{"formula": "corundum (aluminum oxide)", "case": "(Zr_Al–Zn_Al) defect complex, charge -1, spin 1/2, about C1 symmetry, nucleus: O with 2 Al at 1.78 to 1.88 Å, 1 Zn at 1.95 Å and 1 Zr at 2.14 Å, 2.14 Å from the atom with the most spin", "xc": "DD-PBE0 on HSE06 geometries", "isotropic ¹⁷O hyperfine coupling a [MHz]": -7.17, "axial ¹⁷O hyperfine coupling b (A∥ = a + 2b) [MHz]": -3.53, "quadrupole coupling eQVzz/h of ¹⁷O [MHz]": 2.51, "net spin on the atom (in its Voronoi cell) [electrons]": 0.039}
{"formula": "monoclinic HfO2", "sg": "P21/c", "case": "W on Hf's site next to a vacancy of O, charge +1, spin 1/2, on the O site with 4 Hf at a mean 2.20 Å, about C1 symmetry, nucleus: O with 1 W at 1.94 Å and 2 Hf at 2.13 to 2.16 Å, 1.94 Å from the atom with the most spin", "xc": "r2SCAN on HSE06 geometries", "remark": "in a test radical the isotropic part was over 25% off the all-electron value", "isotropic ¹⁷O hyperfine coupling a [MHz]": -4.28, "axial ¹⁷O hyperfine coupling b (A∥ = a + 2b) [MHz]": -7.45}
{"formula": "α-quartz germania", "case": "(Hf_Ge–Hf_Ge) defect complex, charge +1, spin 1/2, about C1 symmetry, nucleus: O with 2 Hf at 2.09 to 2.13 Å, with the most spin", "xc": "HSE06", "remark": "a lower, rearranged state exists", "isotropic ¹⁷O hyperfine coupling a [MHz]": -44.1, "axial ¹⁷O hyperfine coupling b (A∥ = a + 2b) [MHz]": -126, "quadrupole coupling eQVzz/h of ¹⁷O [MHz]": -14.7, "field-gradient asymmetry η": 0.29, "net spin on the atom (in its Voronoi cell) [electrons]": 0.865, "net s spin on the atom (in its PAW sphere) [electrons]": 0.012}
{"formula": "monoclinic zirconium dioxide", "case": "(F_i–Nb_Zr) defect complex, charge -1, spin 1/2, about C1 symmetry, nucleus: O with 3 Zr at 2.16 to 2.24 Å and 1 Nb at 2.24 Å, 2.24 Å from the atom with the most spin", "xc": "HSE06", "isotropic ¹⁷O hyperfine coupling a [MHz]": -2.76, "axial ¹⁷O hyperfine coupling b (A∥ = a + 2b) [MHz]": -3.12, "quadrupole coupling eQVzz/h of ¹⁷O [MHz]": 0.43, "field-gradient asymmetry η": 0.28, "net spin on the atom (in its Voronoi cell) [electrons]": 0.024, "net p spin on the atom (in its PAW sphere) [electrons]": 0.007}